La6Sn2SbSe3 (C2/m) was studied in r²SCAN+rVV10, where its elastic constant (C11) equals 135 GPa, its elastic constant (C12) equals 22.0 GPa, its elastic constant (C13) equals 20.7 GPa, its elastic constant (C22) equals 101 GPa, its elastic constant (C23) equals 57.6 GPa and its elastic constant (C33) equals 100 GPa.